Computed values

[DFT (r2SCAN)] tetragonal ZrTiN2 in P4/mmm, neutral Zr-on-Ti antisite defect, +1.5% biaxial strain in the (001) plane, 32-atom supercell: mean density of states in a window of roughly ±0.4 eV centred on EF = 0.386 states/eV per atom
[DFT (r2SCAN)] PtCuAl3 in P3m1, under +2% of biaxial strain in the (0001) plane: mean density of states in a window of roughly ±0.4 eV centred on EF = 0.210 states/eV per atom
[DFT-PBEsol] trigonal CrNiSe2 in P-3m1, N-for-Se substitution, sublattice concentration 1/18: mean density of states in a window of roughly ±0.4 eV centred on EF = 0.619 states/eV per atom, spin polarisation in the vicinity of the Fermi level = 37.67 %, M_tot per cell = 19.9 μ_B, largest atomic spin magnetic moment = 2.556 μ_B
[DFT (r2SCAN)] triclinic PdPtGe in P1: mean density of states in a window of roughly ±0.4 eV centred on EF = 0.215 states/eV per atom
[DFT (r2SCAN)] rhombohedral Hf2TaWC3 in R3m: mean density of states in a window of roughly ±0.4 eV centred on EF = 0.435 states/eV per atom
[DFT-PBEsol] Sc4COCl4, neutral C-on-Cl antisite (site 1 of 2) in a sheet, 20-atom cell (remark: doubtful): mean density of states in a window of roughly ±0.4 eV centred on EF = 0.181 states/eV per atom
[LAK] orthorhombic Hf2TiN3 in Immm: mean density of states in a window of roughly ±0.4 eV centred on EF = 0.374 states/eV per atom
[RPBE] PtNiGeSi in Pmn21, Ga substituting for Pt, 1 in 8: mean density of states in a window of roughly ±0.4 eV centred on EF = 0.320 states/eV per atom
[DFT-PBEsol] MnFeNi in P3m1: mean density of states in a window of roughly ±0.4 eV centred on EF = 1.394 states/eV per atom
[rev-vdW-DF2] trigonal Ti2SSe2Te in P3m1, Nb-for-Ti substitution (next to 3 Se and 3 Te), sublattice concentration 1/8: mean density of states in a window of roughly ±0.4 eV centred on EF = 0.643 states/eV per atom
[PBE+D4] LaB6 in Pm-3m: mean density of states in a window of roughly ±0.4 eV centred on EF = 0.129 states/eV per atom
[DFT-PBE] hexagonal TaNbC2 in P-6m2: mean density of states in a window of roughly ±0.4 eV centred on EF = 0.758 states/eV per atom
[DFT-PBEsol] hexagonal nickel selenide in P6_3/mmc, Co-for-Ni substitution, sublattice concentration 1/16: mean density of states in a window of roughly ±0.4 eV centred on EF = 0.706 states/eV per atom
[DFT (r2SCAN)] hexagonal HfZr2N3 in P-6m2, W-for-Hf substitution, dopant: W, 16.7%: mean density of states in a window of roughly ±0.4 eV centred on EF = 0.261 states/eV per atom
[DFT (LDA)] rhombohedral Ti4C3N in R-3m: mean density of states in a window of roughly ±0.4 eV centred on EF = 0.219 states/eV per atom
[PBE+D3(BJ)] trigonal HfNbS4 in P-3m1, N-for-S substitution (next to 3 Hf), dopant: N, 6.25%: mean density of states in a window of roughly ±0.4 eV centred on EF = 0.370 states/eV per atom
[DFT (r2SCAN)] AlIr in R-3m, neutral Al-on-Ir antisite, 32-atom cell: mean density of states in a window of roughly ±0.4 eV centred on EF = 0.508 states/eV per atom
[DFT (r2SCAN)] monoclinic TaNb3Se8 in P2/m, neutral vacant Se site (site 3 of 4), 24-atom supercell: mean density of states in a window of roughly ±0.4 eV centred on EF = 0.591 states/eV per atom
[DFT-PBE] trigonal GaB2AsSb2 in P3m1: mean density of states in a window of roughly ±0.4 eV centred on EF = 0.167 states/eV per atom
[DFT (r2SCAN)] trigonal Cd3SSe2 in P-3m1, P-for-S substitution, sublattice concentration 1/4 (remark: doubtful: the average over energy may be far from the value at the Fermi level itself, and can even change the other way): mean density of states in a window of roughly ±0.4 eV centred on EF = 0.301 states/eV per atom
[optB88-vdW] monoclinic Sb2AsS2 in C2/m, neutral vacant As site, 30-atom supercell: mean density of states in a window of roughly ±0.4 eV centred on EF = 0.130 states/eV per atom
[DFT (r2SCAN)] tetragonal WGeSi in I4mm, Hf-for-W substitution, sublattice concentration 1/9: mean density of states in a window of roughly ±0.4 eV centred on EF = 0.215 states/eV per atom
[DFT-PBE] orthorhombic Fe4PtNi3 in Cmmm, Zn-for-Pt substitution, sublattice concentration 1/4: mean density of states in a window of roughly ±0.4 eV centred on EF = 0.764 states/eV per atom, spin polarisation in the vicinity of the Fermi level = -44.34 %, M_tot per cell = 51.53 μ_B, largest atomic spin magnetic moment = 2.719 μ_B
[DFT-PBEsol] trigonal SnGe3 in P3m1: mean density of states in a window of roughly ±0.4 eV centred on EF = 0.132 states/eV per atom
[DFT-PBE] trigonal Ga3AlAsSb3 in P3m1, Se-for-Sb substitution (next to 3 Al and 1 Ga), dopant: Se, 16.7%: mean density of states in a window of roughly ±0.4 eV centred on EF = 0.144 states/eV per atom
[DFT (r2SCAN)] tetragonal Pd6InPb in P4/mmm (remark: doubtful): mean density of states in a window of roughly ±0.4 eV centred on EF = 0.498 states/eV per atom
[DFT (LDA)] L21 LuAu2In, Al-for-In substitution, dopant: Al, 25%: mean density of states in a window of roughly ±0.4 eV centred on EF = 0.374 states/eV per atom
[DFT-PBEsol] orthorhombic NaPdPb in Fmmm: mean density of states in a window of roughly ±0.4 eV centred on EF = 0.380 states/eV per atom
[DFT-PBE] monoclinic HfZr4TiN6 in Cm, S-for-N substitution (site 3 of 6), sublattice concentration 1/18: mean density of states in a window of roughly ±0.4 eV centred on EF = 0.322 states/eV per atom
[optB88-vdW] rhombohedral Hf3Nb2C5 in R-3m: mean density of states in a window of roughly ±0.4 eV centred on EF = 0.279 states/eV per atom
[DFT-PBEsol] orthorhombic NbPt2Si3 in Pmc2_1: mean density of states in a window of roughly ±0.4 eV centred on EF = 0.301 states/eV per atom
[DFT (LDA)] trigonal CoNiCu2Al6 in P3m1, neutral vacant Al site (next to 6 Al, 3 Co and 3 Cu), 30-atom supercell: mean density of states in a window of roughly ±0.4 eV centred on EF = 0.317 states/eV per atom